Calculated properties

r2SCAN gives Fe3Pd in Fm-3m a ρ of 8.82 g/cm³, a formation energy ΔEcp relative to the most competing phases of 84 meV atom⁻¹, an E_coh of 4.51 eV per atom and an electronic density of states at the Fermi level N(EF) of 0.61 per eV per atom.
r2SCAN gives Fe2Pd5Pt2 in C2/m a volume per atom of 14.6 Å³ per atom.
r2SCAN gives NaIr4Si4 in P4/mmm a total magnetic moment per atom of 0.00 μB/atom.
r2SCAN gives ScRhO3 in P21/c a volume per atom of 10.7 Å³ per atom.
r²SCAN+rVV10 gives KVN2 in I-42d a ρ of 3.13 g/cm³ and an E_coh of 4.84 eV per atom.
a learned potential, on slabs that it relaxed and DFT didn't predicts that Na2Ho3Ir4Sn4Si6 in P4/mbm (face: (0 0 1)) has an area-weighted surface energy of the Wulff shape (MLIP-relaxed slabs, no DFT relaxation) of 1.25 J/m², an area fraction of the dominant facet family in the Wulff shape (MLIP-relaxed slabs, no DFT relaxation) of 29 %, an equilibrium morphology flatness from MLFF-optimised slabs without DFT re-optimisation of 1.02, an elongation of the equilibrium crystal shape from slabs relaxed with a machine-learned potential rather than DFT of 1, a Wulff shape sphericity (MLIP-relaxed slabs, no DFT relaxation) of 0.98 and an A({001})/A_total in the Wulff construction (slabs relaxed by MLIP only, not DFT) of 7 %.
HSE06 predicts that Cs4SnF3 in I-43m has a calculated min. direct gap of 2.59 eV and a calculated band gap in the presence of spin-orbit coupling of 2.55 eV.
r²SCAN+rVV10, against HSE06's band edges gives H in an interstitial position in Li2ZnSnTe4 in I-4 a donor level below the CBM of 0.61 eV, an acceptor energy level EA measured from the top of the valence band of 1.18 eV, a deepest defect level measured from the nearest band edge of 0.61 eV and a H⁺ interstitial formation energy at the valence band edge of 0.84 eV.
r²SCAN+rVV10 gives RbY2AsTe2 in P63/mmc a ρ of 5.13 g/cm³, a formation energy ΔEcp relative to the most competing phases of 37 meV atom⁻¹ and an E_coh of 4.61 eV per atom.
r2SCAN predicts that K2Ru3CuP4 in P-4m2 has a heat of formation of -0.60 eV per atom.
band alignment (HSE06, as a correction to r²SCAN) gives Ca2HfGeO6(001) in P21/c (against: GaAs) (remark: from the mean of two faces 1.8 eV apart; about 1.3 eV more on a face of like energy) a limiting band-offset barrier for carriers from GaAs at the most stable face (HSE06) of 1.15 eV.
HSE06 gives TlCaPb2SnV3O12 in P-1 a calculated electronic band gap of 3.74 eV.